C2H2N6O4 in P2_1/c, #14, 6 GPa by LDA (remark: doubtful) -> hole effective mass (harmonic mean over directions) 5.482 mₑ
AuKS2 in Cmcm, #63, same cell size and shape as RbAuS2 by r2SCAN -> hole effective mass (harmonic mean over directions) 1.218 mₑ
MgTiGe2O7 in C2 by PBEsol -> hole effective mass (harmonic mean over directions) 1.496 mₑ
BiCd2SbO6 in R-3, #148 by PBEsol -> hole effective mass (harmonic mean over directions) 1.071 mₑ, median photon energy hν for optical transitions 5.933 eV
orthorhombic cadmium diphosphide, +1% equibiaxial strain in (100) by GLLB-SC -> hole effective mass (harmonic mean over directions) 0.613 mₑ
Zr3TeSeS4, free-standing 2D crystal by r2SCAN -> hole effective mass (harmonic mean over directions) 0.272 mₑ
Zn3In2Se6 in R3 by r2SCAN -> hole effective mass (harmonic mean over directions) 0.391 mₑ
Hf2N2O in C2/m, #12, +2% (001) biaxial strain, out-of-plane dimension fixed by PBEsol -> hole effective mass (harmonic mean over directions) 0.887 mₑ, energy relative to the unstrained structure 14.40 meV/atom, average in-plane stress (tensile positive) 9.722 GPa
zinc-blende MgSe in F-43m, +2.25% shear strain between [001] and [110] by PBEsol -> hole effective mass (harmonic mean over directions) 0.524 mₑ, energy relative to the unstrained structure 0.932 meV/atom, τ_shear 0.506 GPa
Hf2SnSSe5 in Cm, #8 by MS-PBEl -> hole effective mass (harmonic mean over directions) 0.550 mₑ
ordered Sc0.25Al0.75N in R3m, #160, -1.5% equibiaxial strain in (11-20) by AK13 (remark: doubtful) -> hole effective mass (harmonic mean over directions) 1.229 mₑ
carbon diselenide in P4_2/mnm, #136, 3 GPa by mTASK (remark: doubtful) -> hole effective mass (harmonic mean over directions) 0.626 mₑ
Cu2Mg2Ba3Sb4 in P-3m1, #164 by r2SCAN -> hole effective mass (harmonic mean over directions) 0.155 mₑ, G_Hill 30.04 GPa, E_VRH 73.26 GPa, elastic constant C11 89.89 GPa, elastic constant C12 26.99 GPa
Y2TeO6 in I-42m, #121 by PBEsol (remark: doubtful: two programs disagree under PBEsol) -> hole effective mass (harmonic mean over directions) 2.002 mₑ
ordered Zn0.5Cd0.5Te in P-4m2, #115, -3% [110] uniaxial strain by r2SCAN-L -> hole effective mass (harmonic mean over directions) 0.227 mₑ
C3H3BrN2S3 in P2_1/m, #11, -0.5% equibiaxial strain in (001) by r2SCAN+D3(BJ) -> hole effective mass (harmonic mean over directions) 2.501 mₑ
NiKO6I in P312, #149, -1.2% [0001] uniaxial strain by r2SCAN (remark: doubtful) -> hole effective mass (harmonic mean over directions) 4.224 mₑ
Ti2ZrSrO7 in C2, #5, same cell size and shape as CaZrTi2O7 by r2SCAN -> hole effective mass (harmonic mean over directions) 2.099 mₑ
Ga4Te2SeS in R3m by r2SCAN+D3(BJ) -> hole effective mass (harmonic mean over directions) 0.323 mₑ, G_Hill 18.66 GPa, E_VRH 46.10 GPa, elastic constant C11 92.48 GPa, elastic constant C12 23.42 GPa
K2GeI6 in I4/m, #87 by r2SCAN (remark: doubtful) -> hole effective mass (harmonic mean over directions) 1.706 mₑ
gamma-Si3N4 in Fd-3m, +0.8% uniaxial strain along [110] by r2SCAN -> hole effective mass (harmonic mean over directions) 0.746 mₑ, energy relative to the unstrained structure 1.083 meV/atom, stress along the uniaxial loading direction (positive for tension) 5.242 GPa
ordered Mg0.5Cd0.5Cl in C2/m, #12 by rVV10 -> hole effective mass (harmonic mean over directions) 0.358 mₑ, G_Hill 7.38 GPa, E_VRH 19.31 GPa, energy relative to the R-3m phase -14.65 meV/atom, ν (Hill average) 0.309
ZnCdCs4Si2 in C2/m, #12 by r2SCAN -> hole effective mass (harmonic mean over directions) 0.626 mₑ
Mo4Bi3AlN12 in C2, #5 by r2SCAN -> hole effective mass (harmonic mean over directions) 1.003 mₑ